Within r²SCAN-D4//ωB97X-D3(BJ), the gas-phase dissociative electron attachment e⁻ + YCl2(NMe2) → YCl(NMe2)⁻ + Cl (remark: not checked against measurements) is found to have a thermochemical threshold at 0 K of 4.56 eV.
Within B3LYP-D4/C-PCM, the scission of the germanium–oxygen bond in Ge(OH)3-OSiH3 (a molecular model for the oxide of SiGe) by HF in water (2 further explicit waters, etchant at 1 mol/L, associative path) (remark: this method missed its lab check) is found to have a ΔG(lower → upper point) at T = 25 °C using the barrier-determining pair from ωB97M-V of 39.5 kJ/mol.
Within RPBE ΔSCF on r²SCAN+rVV10 geometries, a C atom (bonded to 3 H and Pt; C-Pt 2.12 Å) of intact adsorbed Pt(MeCp)Me3 on Ru(0001), with a quarter layer of O in hcp hollows (2×2) (coverage 0.99 per nm²) (remark: not checked against measurements; partly dissociated, with a bond stretched by over 18%) is found to have a C 1s binding energy plus the adsorbate-free surface's work function, minus the 1s binding energy of C bonded to 3 H and Pt in gas-phase Pt(MeCp)Me3 of -1.07 eV.
Within transition-state theory on r²SCAN+rVV10, an isolated Al adatom on the bare TiC(100) surface (remark: this method missed its lab check on barriers) is found to have a jump rate per path along the easiest diffusion direction at 25 °C of 3000 s⁻¹, a jump rate per path along the easiest diffusion direction at 100 °C of 180000 s⁻¹, a jump rate per path along the easiest diffusion direction at 250 °C of 1.9e+07 s⁻¹ and a jump rate per path along the easiest diffusion direction at 400 °C of 2.6e+08 s⁻¹.
the gas-phase dissociation Al(NMe2)⁺ → Al + NMe2⁺ (rearranged) was studied in ωB97M-V//ωB97X-D3(BJ) (remark: not checked against measurements), where its ΔE of dissociation at 0 K equals 1.85 eV.
Within r²SCAN, Ag diffusing interstitially in zinc-blende GaP (path: the lowest for long-range travel, charge +1) (remark: not checked against measurements) is found to have a migration energy barrier of 0.32 eV.
Within r²SCAN + Kubo-Greenwood on PBEsol geometries, antisite disorder in Nb3Al (Pm-3n) (long-range order parameter 0.75, where 1 is ordered and 0 random, atoms at rest, averaged over directions) (remark: not checked against measurements) is found to have a residual resistivity ρ0 of 85.0 μΩ·cm.
Within r²SCAN, an O atom (bonded to 2 Ga and 1 Zn; 3.31 Å from the defect) at an O vacancy (charge 0; the missing O was bonded to 1 In and 2 Ga; nearest metals Ga at 1.4 Å, Ga at 1.5 Å, In at 3.3 Å, In at 3.4 Å and Ga at 3.5 Å) in amorphous In-Ga-Zn oxide (In:Ga:Zn = 1:2:1) (remark: not checked against measurements; a learned potential made the glass; includes a lasting rearrangement of the glass; with the core hole its sign may differ) is found to have an initial-state contribution to the O 1s binding energy shift from the average over O atoms in the defect-free film of 0.11 eV and a change in the atom's initial-state O 1s binding energy on introducing the defect of 0.03 eV.
Within ωB97M-V//r²SCAN+rVV10, the reaction Zr(Me2amd)2* + F* + H(Me2amd)(g) → Zr(Me2amd)3* + HF(g) (Me2amd = N,N'-dimethylacetamidinate) at a top Zr atom (originally bonded to 6 F; already out on the surface, 6.4 Å from its lattice site) on fluorinated (-111) facet of m-ZrO2 carrying 18.0 F per square nanometre (in a rebuilt form of the surface, 1.33 nm² cell) (remark: not checked against measurements; includes a rearrangement of the surface; the surface has many rebuilt forms, and lower ones may exist; the surface is metastable, as it has a lower form) is found to have a reaction energy ΔE for taking up the ligand of 0.35 eV.
Within a collision-limit estimate on r²SCAN-D4//PBE0-D3(BJ), the gas-phase reaction In(NMe2)(OiPr)2 → In(NMe2)(OiPr) + OiPr (remark: not checked against measurements) is found to have an upper-limit estimate of log10(k∞ / s⁻¹) at T = 400 °C of 0.1.
Within PBEsol ΔSCF on r²SCAN+rVV10 geometries, a surface Co atom (bonded to 9 Co, and to Cl of the adsorbate; level with the adsorbate-free surface's top heavy atom; one of 8 alike) beside reacted InCl3 (split into In (on Co) and 3 × Cl (on Co)) on pristine Co(0001) (coverage 1.19 per nm²) (remark: its lab check passed, but had no case like this; other products may be lower; about the mean of a spin-split line) is found to have a Co 2p3/2 binding energy shift relative to the substrate peak of -0.22 eV.
Within r²SCAN ΔSCF on r²SCAN+rVV10 geometries, an F atom (bonded to Mo, and to Mg of the surface; one of 4 alike) of intact adsorbed MoF6 on bare MgO(100) (coverage 0.71 per nm²) (remark: not checked against measurements; a bond of the surface opens; less sure, as electrons probably drifted into a level that the hole pulls down) is found to have a F 1s binding energy minus that of F bonded to Mo in gaseous MoF6 of -3.21 eV and a final-state contribution to the F 1s core-level shift relative to F bonded to Mo in gas-phase MoF6 of -1.11 eV.
Within r²SCAN, As on N's site next to B on Ga's site in wurtzite GaN (P63mc) (charge +2, C1 symmetry, local vibrational mode: the 8th highest of 8, mostly of atoms other than the defect's B, in a phonon gap) (remark: its lab check passed, but had no case like this) is found to have a vibrational frequency in the harmonic approximation of 354 cm⁻¹ and an ω_harm (defect B: ¹¹B → ¹⁰B) of 354 cm⁻¹.
a Pca2_1 Hf0.5Zr0.5O2(111) ferroelectric capacitor with Pt(111) electrodes under short-circuit boundary conditions (6 cation planes thick, ordered alloy, fcc Pt strained to fit the film, abrupt single-domain model, polarization counted from cubic fluorite, with Ta in place of all the outermost cations and 1/2 O added for each outermost cation at its top interface, polarized toward the top interface) was studied in PBEsol on r²SCAN+rVV10 geometries (remark: not checked against measurements; an electrode reconstructed), where its internal electric field along the film normal (positive along the polarization) equals -1.4 MV/cm.
CO on the Hf/N-terminated (100) surface of HfN was studied in r²SCAN+rVV10//rev-vdW-DF2 (remark: the same calculation in rev-vdW-DF2 missed its lab check), where its adsorption energy (negative values indicate binding) equals -1.28 eV and its reaction energy to form it from the gases CH4, H2O and H2 equals 1.79 eV.
the reaction Pt(CH3)3(Cp)* → Pt(cyclo[CCHCHCHCH])(CH3)3* + H* on Si-terminated PtSi(011) (axes b < a < c) precovered with 5.7 I per nm² (1.58 nm² cell) was studied in optB88-vdW//rev-vdW-DF2 (remark: the same calculation in rev-vdW-DF2 missed its lab check on clean surfaces' barriers; the surface itself rearranges; the layer rearranges into a higher form than its reference, and a lower one may exist), where its activation energy (Ea) relative to the adsorbed reactant state equals 1.90 eV.
The reaction Si-OH + H2S → Si-SH + H2O of one molecule with one Si-OH bond in amorphous SiO2 with one OH group per six Si atoms (Si36O75H6 model) (at one 1.61 Å bond picked as typical, with the attacked Si bonded to 4 O, and the leaving O to 1 H and 1 Si at an angle of 120° to the bond) was studied in rev-vdW-DF2 on r²SCAN+rVV10 geometries (remark: not checked against measurements; the glass is a bond-switching model), where its energy of the pre-reaction complex relative to the gas-phase molecule and the bare glass equals -0.43 eV.
Within HISS, oxygen vacancy near the a-ZrO2/a-Al2O3 interface (5.2 Å into the amorphous Al2O3 from interface 1) (remark: one site in one model; a metastable level in HSE06; a nearby site is lower; a lower state of another sort isn't counted; a lower structure may be missing; the same calculation in HSE06 missed its lab check) is found to have a +2/+1 trap level above the valence band edge of amorphous ZrO2 of 3.42 eV.
Within HISS, Os incorporated on the Al sublattice in wurtzite AlN (net spin 0 μB at charge +1 and 1 μB at charge 0) (remark: such values missed their lab check) is found to have a PL band width W(0 K) for electron capture by the +1 state of 0.54 eV and an emission linewidth at 0 K for hole capture by the 0 charge state of 0.55 eV.
An O atom (bonded to 1 Ga and 2 Zn; 3.23 Å from the defect) at interstitial H (charge -1; as a hydroxyl; nearest metals Zn at 2.5 Å, Zn at 2.6 Å, Zn at 2.7 Å, Zn at 2.8 Å and Zn at 2.9 Å) in amorphous Ga-Zn oxide (Ga:Zn = 1:5) was studied in r²SCAN (remark: not checked against measurements; a learned potential made the glass; metals trap two of the electrons, and in HSE06 such forms are almost never as stable as charge +1; includes a lasting rearrangement of the glass; without the cell's charged background, about 0.2 eV higher per unit of positive charge; with the core hole its sign may differ), where its initial-state contribution to the O 1s binding energy shift from the average over O atoms in the defect-free film equals -0.27 eV and its change in the atom's initial-state O 1s binding energy on introducing the defect equals -0.16 eV.
inward diffusion of O at the Co/Si-terminated CoSi2(110) surface (1.2 O atoms/nm², from its most stable site on the surface to that up to 2.15 Å deep) was studied in rev-vdW-DF2 (remark: not checked against measurements; a lower route may have been missed), where its overall ΔE‡ (no ZPE correction) equals 3.23 eV, its zero-point energy correction to the barrier equals -0.02 eV and its attempt frequency ν0 (T = 300 °C) equals 5.5e+12 s⁻¹.
Within PBEsol, the band of the bend of OH bonded to Si (mixed with the Si-O stretch of OH bonded to Si; motion of the slab's own bonds; 5 modes per cell) at the reacting site after the step Sn-O-H* + HfCl4 → Sn-O-HfCl3* + HCl (earlier: SnCl4 binds at O-H and loses Cl as HCl, then H2O replaces the grafted group's Cl with OH, releasing HCl (three times)) on SiO2(101) (α-cristobalite, 4.9 single silanols/nm²) (1.6 nm² cell) (remark: not checked against measurements; the product may have lower forms; rough, from few k-points) is found to have an IIR per cell (in-plane, x + y) of 600 km/mol.
The reaction Ga(dmae)3* + 3 H* (on O) → Ga vacancy holding 3 H + Ga(dmae)3(g) (dmae = 2-dimethylaminoethoxide) at a top Ga atom (originally bonded to 3 O) on clean β-Ga2O3(010) (1.37 nm² cell) was studied in RPBE//r²SCAN+rVV10 (remark: not checked against measurements; a state may be metastable; crowded by its periodic images; the surface is metastable, as it has a lower form), where its energy required for desorption of the etch product equals 0.06 eV.
Within r²SCAN, Be on In's site next to a vacancy of P in zinc-blende InP (F-43m) (charge 0, Cs symmetry, local vibrational mode: the 3rd highest of 9) (remark: less sure, as it changed much with one k-point; may lie within the host's longitudinal optical band) is found to have a mode kinetic energy fraction on the 3rd-largest contributor of 3 nearby P atoms of 0.06.